| Crystal | Symmetry | Method | Result |
|---|---|---|---|
| Ga2SiTe | #122 | r²SCAN | crystallographic density D_x 4.75 g/cm3; energy above the convex hull of competing phases 24 meV per atom; cohesive energy 3.35 eV atom⁻¹ |
| Hg3TeS2 | #43 | r²SCAN+rVV10 | crystallographic density D_x 7.74 g/cm3; energy above the convex hull of competing phases 45 meV per atom; cohesive energy 1.98 eV atom⁻¹ |
| MgSnAsP | #24 | r²SCAN+rVV10 | crystallographic density D_x 3.97 g/cm3; energy above the convex hull of competing phases 3 meV per atom; cohesive energy 3.37 eV atom⁻¹ |
| FeIr | Pm-3m | r²SCAN | crystallographic density D_x 15.43 g/cm3; energy above the convex hull of competing phases -58 meV per atom; cohesive energy 6.08 eV atom⁻¹; electronic DOS g(E_F) 0.24 per eV per atom |
| Sr2SeS | #166 | r²SCAN | crystallographic density D_x 4.07 g/cm3; energy above the convex hull of competing phases 6 meV per atom; cohesive energy 4.68 eV atom⁻¹ |
| BaY2ZnO5 | #62 | r²SCAN | crystallographic density D_x 6.14 g/cm3; energy above the convex hull of competing phases 1 meV per atom; cohesive energy 6.05 eV atom⁻¹ |
| Nb2VB6 | P6/mmm | r²SCAN+rVV10 | crystallographic density D_x 6.39 g/cm3; energy above the convex hull of competing phases 10 meV per atom; cohesive energy 7.02 eV atom⁻¹; electronic DOS g(E_F) 0.35 per eV per atom |
| NaCu5O2(SeO3)2Cl3 | Pnma | r²SCAN+U | crystallographic density D_x 4.05 g/cm3; energy above the convex hull of competing phases 10 meV per atom |